Calculations on an atomically thin sheet of γ-GaSe (2 layers) with PBE+D3(BJ) yield a cleavage energy of 0.31 J m-2.
Experiment gives H2NiO2 (P-3m1) an optical gap of 3.7 eV (approximate, p-type, discharged electrode material, optical absorption). With rev-vdW-DF2, we obtain for a neutral vacant oxygen site (VO) in brucite-type H2NiO2 (45-atom cell) a calculated widest band gap in the vicinity of the Fermi level of 0.493 eV and a calculated energy gap between occupied and unoccupied states of 0.493 eV.
With r2SCAN+D3(BJ), we obtain for a neutral vacant sulfur site (VS) (site 5 of 7) in trigonal Mo3ReS7Te [P3m1] (36-atom cell, from the pure elements) an E_form of 3.30 eV.
With GGA-PBEsol, we obtain for a (100) slab of tetragonal InGa4As5 [I-4] (18.2 Å film) an EA of 4.14 eV.
With GGA-PBEsol, we obtain for orthorhombic TiNiAl4 [Amm2] an a-axis lattice constant of 3.820 angstrom, a b lattice parameter of 3.923 angstrom and a c-axis length of 11.51 angstrom.
With vdW-DF-C09, we obtain for SnGe2O6 [C2/c] an electron effective mass of 0.30 mₑ.
With PET-MAD-S 1.6+D3(BJ) (machine-learned potential), we obtain for a (100) slab of tetragonal YScN2 [P4/nmm] (8.4 Å film) a γ_surf of 2.84 J m-2.
Calculations on a neutral vacant oxygen site (VO) (next to 1 Hf and 2 Sn) in orthorhombic HfSnO4 [Cmmm] (under +3% of biaxial strain in the (001) plane ({001} on the underlying tetragonal axes), 24-atom cell, from the pure elements) with MACE-MPA-0+D3(BJ) (machine-learned potential) yield an E_form of 4.63 eV.
With GGA-PBEsol, we obtain for tetragonal Al4SbAs2P [P-42m] a V/N of 23.7 A^3/atom.
With GGA-PBE, we obtain for the (11-20) surface of Al2PAs [P3m1] (11.9 Å film) a γ_surf of 0.70 J m-2.
With MACE-MPA-0 (machine-learned potential), we obtain for monoclinic ZrSiN2O [Cm] a V/N of 14.8 A^3/atom.
With r²SCAN, we obtain for PbGe3Se4 [I4/mmm] (remark: doubtful: it includes the strain energy of another functional's geometry) a formation enthalpy of -0.22 eV/atom.
With LDA, we obtain for trigonal WVS3Se [P3m1] an electronic density of states near the Fermi level (within about 0.4 eV) of 0.384 states/eV per atom, a spin polarization near E_F of -5.46 % and a maximum atom-resolved spin moment of 0.361 μB.
Calculations on a (100) slab of orthorhombic PtNiAl2 [Pmn21] (4.1 Å film) with GGA-PBEsol yield an electronic density of states near the Fermi level (within about 0.2 eV) of 0.527 states/eV per atom.
With PBE+D3(BJ), we obtain for monoclinic Nb2WMoS8 [Cm] (remark: doubtful) an electronic density of states near the Fermi level (within about 0.4 eV) of 0.430 states/eV per atom.
Calculations on hexagonal CaCuP [P63/mmc] with revPBE+D3(BJ) yield a V/N of 17.4 A^3/atom.